First-principles data

r2SCAN gives GdRh$_{3}$C (gadolinium rhodium carbide) (No. 221) a pressure coefficient of the highest-frequency mode of 8.0 cm-1/GPa, a −d ln ω$_{max}$/d ln V of 5.49, a lowest mode Grüneisen constant from 50 cm-1 upwards of 0.8 and an incompressibility of 209 GPa. r2SCAN predicts that Nb$_{7}$B$_{4}$C$_{4}$ (No. 71) has a pressure coefficient of the highest-frequency mode of 4.5 cm-1/GPa, a −d ln ω$_{max}$/d ln V of 1.78, a lowest mode Grüneisen constant from 50 cm-1 upwards of 0.8 and an incompressibility of 292 GPa. r²SCAN+rVV10 predicts that Ag$_{2}$CdSiSe$_{4}$ (No. 121) has a pressure coefficient of the highest-frequency mode of 7.5 cm-1/GPa, a −d ln ω$_{max}$/d ln V of 1.05, a lowest mode Grüneisen constant from 50 cm-1 upwards of -0.3 and an incompressibility of 58 GPa. r2SCAN gives BiZnO3 (R3) a pressure coefficient of the highest-frequency mode of 6.3 cm-1/GPa, a −d ln ω$_{max}$/d ln V of 1.39, a lowest mode Grüneisen constant from 50 cm-1 upwards of 0.02 and an incompressibility of 129 GPa.